Calculated properties

GGA-PBEsol run on Ga3PAs2 (P3m1, trigonal) finished: enthalpy of formation = -0.34 eV atom⁻¹
GLLB-SC run on WMoS3Se, sheet, -0.8% uniaxial strain in its plane, at right angles to a shortest lattice vector finished: hole eff. mass (directional harmonic avg.) = 0.489 mₑ
DFT-LDA run on omeiite (OsAs2), +1% biaxial strain in the (010) plane finished: energy difference ΔE with respect to the unstrained lattice = 4.222 meV/atom, average in-plane normal stress (+ tensile, − compressive) = 3.877 GPa
GGA-PBEsol run on AgAlSSe (R3m, rhombohedral) (remark: without LO-TO splitting) finished: highest optical phonon frequency at Γ = 513 cm⁻¹
PBE+D3(BJ) run on Pt4SSe4Te3 (P3m1, trigonal), -0.75% biaxial strain in the (0001) plane (remark: doubtful: the average over energy may be far from the value at the Fermi level itself, and can even change the other way) finished: density of electronic states g(E) within roughly 0.4 eV on either side of the Fermi level = 0.334 states/eV per atom
GGA-PBEsol run on Al3P2As (P3m1), +1.5% biaxial strain in the (10-10) plane finished: calculated E_g = 1.06 eV
rev-vdW-DF2 run on TiSSe (P-3m1, trigonal), at 2 GPa finished: length of lattice vector a = 3.413 angstrom, c = 11.35 angstrom, ρ_calc = 4.610 g/cm3, mean nearest-neighbor separation = 2.476 angstrom, mean bond length between the Ti site and its 6 nearest neighbours = 2.476 angstrom
GGA-PBEsol run on Cs3GaO3 (C2/m, monoclinic) finished: mean atomic volume = 22.7 Å3/atom
GGA-PBEsol run on Mg2SnSiO6 (R3, rhombohedral), +3% uniaxial strain along [0001] finished: energy difference ΔE with respect to the unstrained lattice = 6.308 meV/atom, uniaxial stress (tension positive) = 6.976 GPa
PBE+D3(BJ) run on PtSn2S6 (P-3m1, trigonal) finished: hole eff. mass (directional harmonic avg.) = 1.644 mₑ
GGA-PBEsol run on GaAlSb2 (R3m, rhombohedral) (remark: doubtful: the gap is so narrow that the bands may be inverted) finished: CBM effective mass = 0.03 mₑ
PET-OMat-S (machine-learned potential) run on MgRhGe3 (I4mm, tetragonal) finished: lowest optical phonon frequency at Γ (imaginary shown as negative) = 64.41 cm⁻¹
PBE+D3(BJ) run on Bi2S3 (R-3m, rhombohedral) finished: elastic constant C13 = 22.03 GPa, elastic constant C33 = 41.23 GPa, elastic constant C44 = 23.87 GPa, Hill-averaged Poisson ratio = 0.239
AM05 run on CuGaBTe4 (I-4, tetragonal), -2% uniaxial strain along [001] finished: density of electronic states g(E) within roughly 0.2 eV on either side of the Fermi level = 0.398 states/eV per atom, energy difference ΔE with respect to the unstrained lattice = 1.533 meV/atom, uniaxial stress (tension positive) = -0.785 GPa
GGA-PBE run on ScN (P-6m2, hexagonal) finished: enthalpy of formation = -1.40 eV atom⁻¹ [measured: ScN (NaCl type, Fm-3m): formation enthalpy -297.9 kJ/mol (298 K)]
r²SCAN run on CaLaAuSi3 (Amm2, orthorhombic), on the lattice of BaLaAuSi3 (remark: doubtful) finished: density of electronic states g(E) within roughly 0.4 eV on either side of the Fermi level = 0.365 states/eV per atom